{"compound": "PdAuIn4", "space_group": "P4/mmm, No. 123", "method": "PET-OMat-S (machine-learned potential)", "ΔH_f [eV/atom]": -0.34}
{"compound": "Ba2MgSeO6", "space_group": "Fm-3m, No. 225", "system": "H_i⁰, 40-atom supercell", "method": "r²SCAN+D3(BJ)", "M_tot per cell [μB]": 0.997, "largest single-site spin moment (m_max) [μB]": 0.163}
{"compound": "Bi2AsS", "space_group": "R-3m, No. 166", "system": "(11-20) face, thickness t = 8.0 Å", "method": "DFT (LDA)", "remark": "doubtful: it includes the strain energy of another functional's geometry", "surface energy per unit area [J m⁻²]": 0.49}
{"compound": "Mg3Y3Rh2Zn", "space_group": "P31m, No. 157", "system": "Ti_Y, 1 out of 9", "method": "DFT-PBEsol", "energy of substitution [eV]": 1.26}
{"compound": "ordered HgSe0.5Te0.5", "space_group": "P-4m2, No. 115", "system": "(100) face, thickness t = 11.2 Å", "method": "DFT-r2SCAN", "mean nearest-neighbour distance [Å]": 2.694, "extent of the slab's atomic coordinates along the surface normal [Å]": 9.587, "smallest interatomic separation [Å]": 2.599}
{"compound": "LaIrGeN", "space_group": "P4/nmm, No. 129", "method": "SevenNet-l3i5 (machine-learned potential)", "average volume per atom [A^3/atom]": 17.7}
{"compound": "NbPd2", "space_group": "Immm, No. 71", "system": "(010) face, thickness t = 9.8 Å", "method": "BLYP", "density of states within about 0.2 eV of the Fermi energy [states/eV per atom]": 0.902}
{"compound": "Ta2W2MoS10", "system": "neutral S vacancy (next to 1 Ta and 2 W) in a sheet, 30-atom cell", "method": "DFT-PBEsol", "remark": "doubtful: the result may have an error that comes from the set-up or the analysis", "electron work function [eV]": 5.71}
{"compound": "YMn2Ge2", "space_group": "I4/mmm, No. 139", "system": "(100) face, thickness t = 7.8 Å", "method": "DFT-r2SCAN", "remark": "doubtful", "surface energy per unit area [J m⁻²]": 1.54}
{"compound": "Ta2WB2", "space_group": "P4/mbm, No. 127", "system": "(100) face, thickness t = 9.1 Å", "method": "DFT-HSE06", "density of states within about 0.2 eV of the Fermi energy [states/eV per atom]": 0.340}
{"compound": "Ru6Pt", "space_group": "R-3m, No. 166", "method": "r²SCAN+SOC", "average volume per atom [A^3/atom]": 13.8}
{"compound": "LaPt2Zn2", "space_group": "P4/mmm, No. 123", "method": "DFT-r2SCAN", "density of states within about 0.4 eV of the Fermi energy [states/eV per atom]": 0.451}